Calculated properties

At the CCSD(T)//ωB97X-D3(BJ) level, the gas-phase ion-pair formation e⁻ + Mg(vinyl)Cl → MgCl⁻ + C2H3⁺ + e⁻ (remark: not checked against measurements) shows a thermochemical threshold energy at 0 K of 10.11 eV.

According to ωB97M-V//ωB97X-D3(BJ), gaseous ZrCp2Me2 (name: bis(cyclopentadienyl)dimethylzirconium) has a C 2p share of the orbital emptied by vertical ionization of 72 %, a Zr 4d share of the orbital emptied by vertical ionization of 13 %, a Zr 5s share of the orbital emptied by vertical ionization of 5 %, a H 1s share of the orbital emptied by vertical ionization of 4 % and a root-mean-square radius of the orbital emptied by vertical ionization of 2.0 Å.

According to r2SCAN with HSE06 band edges, a B substitutional on Cu in cuprite dicopper oxide has a zero phonon line (electron capture at charge +1) of 1.08 eV, a relaxation energy (electron capture at charge +1) of 0.27 eV, a mean phonon energy (electron capture at charge +1) of 26 meV, a lower bound on the Huang Rhys factor (electron capture at charge +1) of 10.4, a classical barrier to nonradiative capture (electron capture at charge +1) of 0.60 eV and an emission width at 300 K (electron capture at charge +1) of 0.29 eV.

According to HSE06-D3(BJ)//r2SCAN+rVV10, the reaction CH3* + H* → CH4(g) (recombinative desorption) at two bonded surface atoms (Ga-CH3 and P-H) on otherwise clean In₀.₅Ga₀.₅P(110) surface (1.36 nm² supercell) (remark: not checked against measurements; one random arrangement of the alloy) has a reaction energy (to the separated products) of 0.15 eV, a reaction energy (to the adsorbed products, before desorption) of -0.07 eV and a desorption energy of the gaseous product of 0.22 eV.

At the rev-vdW-DF2 level, *CCH₂OH + *O → *CCHOH + *OH on Ru(0001) (remark: this method missed its lab check) shows an activation barrier from the separately adsorbed reactants of 1.35 eV.

According to harmonic transition-state theory on optB88-vdW//rev-vdW-DF2, Mo(NH₂)Cl₅* → Mo(HCl)(NH)Cl₄* on the Mo/N-terminated β-Mo₂N(001) surface (remark: the same calculation in rev-vdW-DF2 missed its lab check on barriers; only an estimate, as no saddle converged; further bonds break past the saddle) has a log10 of the forward rate constant in s⁻¹ (200 °C) of 1.4, a log10 of the forward rate constant in s⁻¹ (300 °C) of 3.5, a log10 of the forward rate constant in s⁻¹ (400 °C) of 5.1 and a log10 of the backward rate constant in s⁻¹ (300 °C) of 6.5.

According to PBEsol on HSE06 geometries, the model's 2 O atoms bonded to two Zn and one Hf in the amorphous InGaZn4O7 in a stack of amorphous HfO₂ film on amorphous InGaZn₄O₇ (remark: atoms' shifts narrowly missed their lab check; one small model of the interface) has a mean initial-state O 1s binding-energy shift (relative to the mean line inside the amorphous InGaZn4O7) of -0.68 eV, a lowest initial-state O 1s binding-energy shift (relative to the mean line inside the amorphous InGaZn4O7) of -0.89 eV and a highest initial-state O 1s binding-energy shift (relative to the mean line inside the amorphous InGaZn4O7) of -0.47 eV.

According to DD-RSH-CAM, Cl on Se's site in zinc-blende ZnSe (F-43m) (remark: this method missed its lab check) has a highest stable charge of 1 e and a lowest stable charge of 0.00 e.

At the r2SCAN+rVV10 level, the reaction SiH2(g) → SiH2* (addition to dangling bonds; the Si atom bridges the two sites) at two neighbouring atoms of a step's edge (bare Si and bare Si) on Si(001)-(2×1):H surface with SB steps of the nonrebonded type, bare only at the reaction site (4.73 nm² supercell) (remark: not checked against measurements; a structure isn't fully relaxed; its electronic state is in doubt; one of the step's bonds has already formed) shows an adsorption energy before reaction (negative if bound) of -2.73 eV.

According to r2SCAN+rVV10, an F atom (bonded to W; F-W 1.87 Å) of intact adsorbed WF6 on clean (010) face of orthorhombic NiSi (Pnma, shortest axis b) (surface coverage 0.89 nm⁻²) (remark: the thin slab distorts; the surface is metastable, as it has a lower form; partly dissociated, with a bond stretched by over 18%; at best metastable, as a reacted form is lower) has a height above the adsorbate-free surface's top heavy atom of 3.8 Å.

According to r2SCAN+rVV10//rev-vdW-DF2, the reaction cyclo[BBB]* → BBB* on Mo(321) (remark: the same calculation in rev-vdW-DF2 missed its lab check) has an activation barrier from the adsorbed reactant of 0.13 eV.

At the HSE06-D3(BJ)//r2SCAN+rVV10 with a ωB97M-V cluster correction level, the etch step (*N)2(*NH)GeF + H2O(g) → (*N)2GeF(OH)···*NH2 (H2O adding across the Ge-N back bond (to *NH); Ge in place of the reacting Si atom) on NH₂/NH-terminated β-Si₃N₄(0001) (6.0 NH₂/nm², 6.0 NH/nm²) (cell area 1.50 nm²) (remark: r2SCAN+rVV10 missed its lab check on barriers) shows an activation barrier (from the adsorbed state) of 1.52 eV, a transition-state energy (relative to the separated reactants) of 1.07 eV and a reverse barrier of 0.79 eV.

According to PBE0-D3(BJ)//ωB97X-D3(BJ), gaseous PHBr2 (name: dibromophosphine) has a vertical ionization energy of 9.65 eV.

At the r2SCAN on HSE06 geometries level, the B–O complex (B_{C}–Oᵢ) in 4H-silicon carbide (4H polytype, charge 0, spin 1/2, on the hexagonal site of C, about Cs symmetry, nucleus: B with 1 O at 1.40 Å and 3 Si at 1.89 to 2.09 Å, part of the defect and with the most spin) (remark: this charge is never the stable one) shows a quadrupole coupling eQVzz/h of ¹¹B of -2.52 MHz and a net spin on the atom (in its Voronoi cell) of 0.434 electrons.

According to r2SCAN+rVV10, adsorption structure of SiCl₄ on bare, non-hydroxylated α-Al₂O₃(11̄02) (molecular adsorption, coverage 0.82 nm⁻²) (remark: not checked against measurements; a bond of the surface opens) has an adsorption energy (negative if bound) of -1.97 eV.

According to DFT-LDA, Y-substituted Al₀.₆₇Sc₀.₃₃N in the rocksalt structure (Y cation-site fraction 8.33%) (fully relaxed Al₂₈Sc₁₆Y₄N₄₈ supercell, one special quasi-random structure) (remark: the same calculation in r2SCAN+rVV10 missed its lab check) has an energy relative to the wurtzite phase of 35.7 meV per formula unit.

According to r2SCAN+rVV10, Zn-doped wurtzite AlN with 12.5% cation substitution and compensating N vacancies on 4.17% of N sites (unstressed single-domain crystal, disorder represented by a single Al₄₂Zn₆N₄₆ quasirandom cell) (remark: this method missed its lab check) has a piezoelectric constant d33 of 5.8 pm/V, a piezoelectric constant d31 of -2.4 pm/V, a piezoelectric constant d15 of -3.2 pm/V and a piezoelectric constant d33,f of a clamped film (along c) of 4.37 pm/V.

At the harmonic transition-state theory on r2SCAN+rVV10//rev-vdW-DF2 level, the reaction Rh(acac)3* + H* → Rh(acac)2* + Hacac* on Rh(211) (Hacac: acetylacetone (enol), acac: acetylacetonate) (remark: the same calculation in rev-vdW-DF2 missed its lab check on barriers; the energy of spin polarization is rev-vdW-DF2's; the saddle is only one stage's, and another may be higher; DFT didn't follow the whole path; the slab's lower magnetic state isn't used) shows a log10 of the forward rate constant in s⁻¹ (200 °C, per site at unit coverages) of -3.2, a log10 of the forward rate constant in s⁻¹ (300 °C, per site at unit coverages) of -0.4, a log10 of the forward rate constant in s⁻¹ (400 °C, per site at unit coverages) of 1.6 and a log10 of the backward rate constant in s⁻¹ (300 °C, per site at unit coverages) of -21.0.

According to DFT-LDA, wurtzite Al0.67Sc0.33N with Y on 12.5% of the cation sites (stress-free, one quasi-random Al26Sc16Y6N48 cell, uniform polarization reversal through the layered hexagonal structure) (remark: the same calculation in r2SCAN+rVV10 missed its lab check; real films switch at far lower fields) has an intrinsic coercive field from the path's steepest slope (forward) of 8.4 MV/cm and an intrinsic coercive field from the path's steepest slope (backward) of 7.7 MV/cm.

At the r2SCAN-D4//ωB97X-D3(BJ) level, the gas-phase EI fragmentation SnH₂Br₂ + e⁻ → [SnHBr₂]⁺ + H + 2e⁻ (remark: not checked against measurements) shows a thermochemical threshold energy at 0 K of 10.87 eV.

According to rev-vdW-DF2, the reaction Ti(NH)F2* → Ti(HF)NF* on N/Ti-terminated TiN(100) has a N-H distance in the transition state (breaking bond) of 3.27 Å, a F-H distance in the transition state (forming bond) of 0.94 Å, a magnitude of the transition state's imaginary frequency (rigid slab) of 175 cm-1, a net Bader charge on the adsorbate in the transition state of -0.35 e and a zero-point correction to the forward barrier of -0.02 eV.

According to r2SCAN+rVV10//rev-vdW-DF2, the reaction Al(C₂H₅)₂* + RuCl₄* → Al(C₂H₅)₂Cl* + RuCl₃* on the Al-terminated RuAl(100) surface (remark: the same calculation in rev-vdW-DF2 missed its lab check) has an activation barrier from the separately adsorbed reactants of 0.28 eV.

According to ωB97M-V/SMD//B3LYP-D4, the wet-etch step in which aqueous OH⁻ cleaves Si(OH)F₂-H at the Si-H bond (3 additional explicit H₂O, etchant at 1 mol L⁻¹, associative reaction path) (remark: this method missed its lab check) has a Gibbs energy of the product complex relative to the separated reactants (25 °C) of -141.4 kJ/mol.

At the RPBE level, an unsaturated bond on a Si atom bonded to three O atoms, close to the interface of SiO₂ on Si₀.₇₅Ge₀.₂₅(001) strained to match Si (3.6 Å into the amorphous SiO2 from interface 2, total charge 0, reaction: Si-H + H2O → Si-OH + H2) (remark: one path at one site in one model; not checked against measurements) shows a forward barrier of 1.41 eV.

According to r2SCAN-D4//ωB97X-D3(BJ), fragmentation of a free GeF molecule into Ge⁺ + F⁻ by inelastic electron scattering (remark: not checked against measurements) has a thermochemical threshold energy at 0 K of 10.00 eV.

According to r2SCAN+rVV10, a free-standing (110) film of 8 cation layers cut from monoclinic (P21/c) Hf0.5Zr0.5O2 (Hf and Zr in alternate planes, in-plane lattice relaxed, with areas as cut, bare) (remark: not checked against measurements) has a spacing between cation layers 1 and 2 (counted from the surface, mean of both faces) of 1.247 Å, a spacing between cation layers 2 and 3 (counted from the surface, mean of both faces) of 2.265 Å, a spacing between cation layers 3 and 4 (counted from the surface, mean of both faces) of 1.433 Å and a spacing between cation layers 4 and 5 (counted from the surface, mean of both faces) of 2.173 Å.

According to TASK on r2SCAN geometries, Al-doped 4H-SiC (P6₃mc, 1.3×10²¹ cm⁻³, 2.78% of Si sites substituted) (uncharged dopants in a regular array, each on a hexagonal site next to 4 carbon atoms, r2SCAN lattice as before doping, 3m symmetry at the dopant, SOC ignored) (remark: the same calculation in HSE06 missed its lab check; another form is close in energy, and other methods may prefer it) has a theoretical change in the band gap on doping (between the host-like band edges) of -0.034 eV.

According to LAK on r2SCAN geometries, a Ga atom (neighbours O at 1.84, 1.86, 1.86 and 1.87 Å; nearest metal Ga at 3.06 Å; 4.41 Å from the defect) at an O vacancy (charge +1; the missing O was bonded to 1 In and 2 Ga; nearest metals In at 1.6 Å, Ga at 2.6 Å, Ga at 3.1 Å, Zn at 3.3 Å and Ga at 3.4 Å) in a-In–Ga–Zn–O with cation ratio In:Ga:Zn = 1:4:1 (remark: a learned potential made the glass; this form is never the stable one in HSE06) has a net s spin on the atom (in its PAW sphere) of 0.002 electrons, a net p spin on the atom (in its PAW sphere) of 0.001 electrons and a net d spin on the atom (in its PAW sphere) of 0.001 electrons.

According to PBE0-D3(BJ)//ωB97X-D3(BJ), the gas-phase dissociative ionization e⁻ + IrCp(CO)(OH2) → Ir(CO)(OH2) + Cp⁺ + 2 e⁻ (remark: not checked against measurements) has a thermochemical threshold energy at 0 K of 11.09 eV.

At the optB88-vdW//rev-vdW-DF2 level, cyclo[C(CHC)CHCHCHCH]* → CHCHCHCHCCHC* on Ir(111) (remark: the same calculation in rev-vdW-DF2 missed its lab check) shows an activation barrier from the adsorbed reactant of 1.28 eV.

At the r²SCAN level, Ag on Si's site in alpha-quartz SiO2 (P3221) (charge -1) (remark: such values missed their lab check) shows an initial-state O 1s binding-energy shift from the perfect crystal (mean over 4 atoms 2.0 Å from the defect's centre) of -1.61 eV, an initial-state O 1s binding-energy shift from the perfect crystal (mean over 2 atoms 3.5 Å from the defect's centre) of -0.88 eV, an initial-state O 1s binding-energy shift from the perfect crystal (mean over 2 atoms 3.6 Å from the defect's centre) of -0.84 eV, an initial-state O 1s binding-energy shift from the perfect crystal (mean over 2 atoms 3.9 Å from the defect's centre) of -0.78 eV and an initial-state O 1s binding-energy shift from the perfect crystal (one atom 4.0 Å from the defect's centre) of -0.88 eV.

At the PBEsol on HSE06 geometries level, N on C's site next to a vacancy of C in C (Fd-3m) (charge -2, spin 1/2, about Cs symmetry, nucleus: N with 3 C at 1.46 Å, part of the defect, 2.73 Å from the atom with the most spin) shows an isotropic ¹⁴N hyperfine coupling a of -1.88 MHz, an axial ¹⁴N hyperfine coupling b (A∥ = a + 2b) of -0.15 MHz, a quadrupole coupling eQVzz/h of ¹⁴N of -6.99 MHz and a net spin on the atom (in its Voronoi cell) of 0.006 electrons.